DFT results

HSE06 run on Au2Cr (space group Pnma), at 12 GPa finished: calculated band-gap energy = 0.0 eV
HSE06 run on InAu2Ag (space group Cmc2_1) finished: calculated band-gap energy = 0.0 eV
evGW0@r²SCAN run on Ba2La2O5 (space group P21/c) finished: calculated band-gap energy = 5.9 eV
PBEsol run on ordered Ge0.5Si0.5O2 (space group Cm), Cm order with 50% unlike pairs finished: calculated band-gap energy = 4.3 eV
HISS+SOC run on ordered Cs1.5Rb0.5Se (space group P-4m2) finished: calculated band-gap energy = 2.8 eV
GLLB-SC run on BaBiSe2F (space group P4/nmm) finished: calculated band-gap energy = 1.4 eV
HSE06 run on Zn3Cd2MgTe6 (space group Cm), -1.5% biaxial strain in the (010) plane finished: calculated band-gap energy = 1.9 eV
GFN1-xTB (tight binding) run on SiN2 (space group Pa-3), +1.2% biaxial strain in the (001) plane finished: calculated band-gap energy = 6.9 eV
MS2 run on tetragonal TiCaO3, +2.4% uniaxial strain along [100] finished: calculated band-gap energy = 2.6 eV; vs experiment: unstrained TiCaO3 (Pnma): band gap = 3.4 eV (ceramic, approximate)
r2SCAN run on BiNd2O2 (space group I4/mmm) (remark: doubtful: the cell isn't fully relaxed) finished: calculated band-gap energy = 0.0 eV
GW (G0W0@PBE) run on LiCl (space group Pm-3m) finished: calculated band-gap energy = 6.7 eV; vs experiment: LiCl (phase not stated): band gap = 9.4 eV (minimum gap)
r²SCAN+rVV10 run on CuMn7O8 (space group P4/mmm) (remark: not the ground state) finished: calculated band-gap energy = 0.0 eV